{"formula": "gaseous ReF2", "case": "name: rhenium difluoride", "xc": "ωB97M-V//ωB97X-D3(BJ)", "Re 5d share of the orbital emptied by vertical ionization [%]": 69, "F 2p share of the orbital emptied by vertical ionization [%]": 29, "root-mean-square radius of the orbital emptied by vertical ionization [Å]": 1.4}